Calculated properties

Task: estimate the GGA-PBE result for a sheet of GeSe.
Answer: conduction band minimum below the vacuum level 3.3 eV

Q: What does r2SCAN meta-GGA give for the (100) surface of PtNiAl2 [Pmn21] (6.2 Å film)?
A: The work function φ is 4.8 eV.

Q: What does optB88-vdW give for a neutral Hf vacancy in HfSnO4 [P21/m] (24-atom cell)?
A: The total spin moment per cell is 4 μB and the largest local magnetic moment (spin contribution) is 0.709 μB.

Q: What does DFT-LDA give for a (100)-oriented Si₃CGe₂ surface [Imm2, orthorhombic] (5.5-Å-thick slab)?
A: The theoretical band gap is 0.0 eV.

Task: estimate the PET-MAD-S 1.6 (machine-learned potential) result for germanium at the aluminum position in cubic Laves phase CaAl₂ (1-in-16 replacement).
Answer: energy of substitution -0.3 eV

Q: What does r2SCAN meta-GGA give for the (110) surface of ZrSiO4 [I41/amd] (9.4 Å film)?
A: The conduction band minimum below the vacuum level is 3.4 eV.

Task: estimate the GGA-PBEsol result for MnP₂O₆ [P3̄1m, trigonal].
Answer: unit-cell parameter a 4.512 angstrom, c 4.674 angstrom, mass density 4.290 g/cm3, mean nearest-neighbour distance 1.762 angstrom and average nearest-neighbor distance around P (CN = 6) 1.709 angstrom
Experiment gives MnP2O6 (amorphous) a density of 2.92 g/cm³ (melt-quenched glass).

Q: What does GGA-PBEsol give for N substituting for O (4-fold site) in SnSiO4 [P-421m] (12.5% N)?
A: The unit-cell parameter a is 4.489 angstrom, the c is 6.000 angstrom, the average of the 4 shortest interatomic distances from the doping site is 2.069 angstrom and the relative change in mean atomic volume is 1.697 %.

Task: estimate the PBEsol+D3(BJ) result for a free-standing 2D crystal of GeAsSe [Pnna, orthorhombic] (1-layer).
Answer: conduction band minimum below the vacuum level 3.5 eV

Task: estimate the r2SCAN+rVV10 result for a (100)-oriented NiSi surface [Pmmn, orthorhombic] (17.7-Å-thick slab).
Answer: DOS near EF (about ±0.2 eV) 0.285 states/eV per atom

Task: estimate the DFT-LDA result for a free-standing 2D crystal of Ga₃Se₂S [Cm, monoclinic] (1-layer).
Answer: conduction-band effective mass 0.17 m_0

Task: estimate the HSE06@PBE result for a free-standing 2D crystal of BiSbTe₃ [R3m, rhombohedral] (1-layer) (remark: doubtful).
Answer: conduction band minimum below the vacuum level 4.0 eV

Q: What does GGA-PBE give for magnesium at the copper position in CuCd₂GaS₄ [I4̄2m, tetragonal] (1-in-5 replacement)?
A: The energy of substitution is -1.1 eV.

Task: estimate the r2SCAN meta-GGA result for Br substituting for S (site 2 of 3) in a sheet of W2MoS3Se3 (1 in 9).
Answer: conduction band minimum below the vacuum level 4.0 eV

Q: What does GGA-PBE give for sulfur at the carbon position in Zr₅C₂N₃ [R3̄m, rhombohedral] (1-in-8 replacement)?
A: The unit-cell parameter a is 3.307 angstrom, the c is 40.36 angstrom, the average of the 6 shortest interatomic distances from the doping site is 2.481 angstrom and the relative change in mean atomic volume is 1.802 %.

Q: What does PBE+D3 give for CdHgSSe [R3m]?
A: The V/N is 28 Å³/atom.

Task: estimate the GGA-PBEsol result for a (100)-oriented BAlN₂ surface [Pmn2₁, orthorhombic] (12.7-Å-thick slab).
Answer: mean nearest-neighbour distance 1.620 angstrom, slab thickness between the outermost nuclei 11.67 angstrom and minimum nearest-neighbour distance 1.429 angstrom

Task: estimate the GGA-PBE result for a neutral gallium vacancy defect in hexagonal GaP (36-atom simulation cell, -1.5% equibiaxial strain parallel to (0001)) (remark: doubtful).
Answer: total spin moment per cell 0.264 μB and largest local magnetic moment (spin contribution) 0.036 μB

Task: estimate the mBJ result for KCrO2 [C2/m].
Answer: largest local magnetic moment (spin contribution) 2.731 μB

Q: What does GGA-PBEsol give for Mn substituting for Cu in LaYAuCuO4 [P-6m2] (1 in 6)?
A: The energy of substitution is 0.2 eV.

Q: What does r2SCAN meta-GGA give for a (101)-oriented CuO surface [P4₂/mmc, tetragonal] (7.7-Å-thick slab)?
A: The DOS near EF (about ±0.2 eV) is 0.691 states/eV per atom.

Task: estimate the GGA-PBEsol result for a (100)-oriented CoCu₄ surface [C2/m, monoclinic] (14.6-Å-thick slab).
Answer: surface energy 2.1 J/m^2

Task: estimate the GGA-PBE result for a (112̄0)-oriented HfZrCN surface [R3m, rhombohedral] (9.7-Å-thick slab) (remark: doubtful: it includes the strain energy of another functional's geometry).
Answer: surface energy 3.2 J/m^2

Task: estimate the GGA-PBE result for HfTa₂Nb₄N₇ [C2/m, monoclinic].
Answer: DOS near EF (about ±0.4 eV) 0.382 states/eV per atom